Compound & Space group & Case & Functional & Remark & Result \\
\hline
InAl$_4$As$_4$Sb & I-4m2, tetragonal & +2.4% (001) biaxial strain & hybrid DFT (HSE06) & - & theoretical band gap 1.58 eV \\
NiZn2O4 & Imma & -2.25% biaxial strain in the (010) plane & MS-PBEl & doubtful: the average over energy may be far from the value at the Fermi level itself, and can even change the other way & density of states within about 0.4 eV of the Fermi level 0.323 states/eV per atom \\